beta-Si$_{3}$N$_{4}$, hydrogen-titanium pair (H$_{\mathrm{i}}$–Ti$_{\mathrm{Si}}$), charge 0, spin 1/2, about Cs symmetry, nucleus: Ti with 5 N at 1.91 to 2.54 Å and 1 H at 2.32 Å, part of the defect and with the most spin by PBEsol on HSE06 geometries -> integrated spin magnetization in the atom's Voronoi volume 0.780 electrons
ZnGaInO$_{4}$ (P2/m, monoclinic), vacancy-tungsten pair (VIn–WIn), Ga and Zn ordered in rows, charge +1, spin 1/2, on the In site with 6 O at a mean 2.19 Å and the In site with 6 O at a mean 2.19 Å, about C1 symmetry, nucleus: In with 6 O at 2.14 to 2.22 Å, 5.06 Å from the atom with the most spin by r2SCAN on HSE06 geometries -> integrated spin magnetization in the atom's Voronoi volume 0.000 electrons
zircon-type HfSiO$_{4}$, hafnium monovacancy (VHf), charge -3, spin 1/2, about Cs symmetry, nucleus: Si with 4 O at 1.60 to 1.69 Å, 1.69 Å from the atom with the most spin by DD-PBE0 on HSE06 geometries (remark: this charge is never the stable one) -> integrated spin magnetization in the atom's Voronoi volume -0.004 electrons
c-Si, substitutional titanium (TiSi), charge -1, spin 1/2, about D2d symmetry, nucleus: Si with 4 Si at 2.35 to 2.36 Å, 7.71 Å from the atom with the most spin, mean of 4 alike by DD-PBE0 on HSE06 geometries (remark: sensitive to the k-mesh) -> integrated spin magnetization in the atom's Voronoi volume -0.001 electrons
4H-SiC (P6$_{3}$mc, hexagonal), carbon-arsenic pair (C$_{\mathrm{i}}$–As$_{\mathrm{Si}}$), 4H polytype, charge 0, spin 1/2, on the hexagonal site of Si, about Cs symmetry, nucleus: Si with 5 C at 1.85 to 2.16 Å, 2.16 Å from the atom with the most spin, mean of 2 alike by DD-PBE0 on HSE06 geometries -> integrated spin magnetization in the atom's Voronoi volume 0.036 electrons
rutile TiO$_{2}$, oxygen monovacancy (VO), charge +1, spin 1/2, about Cs symmetry, nucleus: Ti with 5 O at 1.75 to 1.98 Å, 2.84 Å from the atom with the most spin by r2SCAN on HSE06 geometries (remark: the defect's images may have set the spin's place; its structure isn't quite that of the measured centre) -> integrated spin magnetization in the atom's Voronoi volume 0.075 electrons
alpha-quartz SiO2 (P3221), vanadium (V, which isn't a vacancy) on Si's site, charge -1, spin 1, about C2 symmetry, nucleus: Si with 4 O at 1.58 to 1.63 Å, 3.16 Å from the atom with the most spin, mean of 2 alike, the higher in isotropic coupling's size of 2 such by r2SCAN on HSE06 geometries -> integrated spin magnetization in the atom's Voronoi volume 0.005 electrons
zinc-blende GaAs (F-43m), F on As's site, charge +1, spin 1/2, about Cs symmetry, nucleus: As with 4 Ga at 2.45 Å, 6.19 Å from the atom with the most spin, mean of 2 alike by PBEsol on HSE06 geometries (remark: this charge is never the stable one) -> integrated spin magnetization in the atom's Voronoi volume 0.017 electrons